Simulation summary

Crystal  Space group  Method  Formation energy [eV per atom]
AlSi  F-43m  DFT (r2SCAN)  0.5